Simulation summary

formula	symmetry	method	remark	result
CrNi3	Pmmm, no. 47	MEAM (force field)	-	Hill shear modulus 76.78 GPa; E_VRH 202.4 GPa; ν_VRH 0.318; polycrystalline P-wave velocity 5.818 km s⁻¹; transverse sound velocity vt of the polycrystalline aggregate 3.006 km s⁻¹; θD from elastic constants 448.6 K
TiFe4In	F-43m, no. 216	PBEsol	doubtful	N(E) within ~0.2 eV of EF 0.691 states/eV per atom; spin polarization near the Fermi level 5.72 %; Hill shear modulus 87.47 GPa; E_VRH 225.5 GPa; single-crystal elastic constant C11 276.9 GPa; single-crystal elastic constant C12 128.4 GPa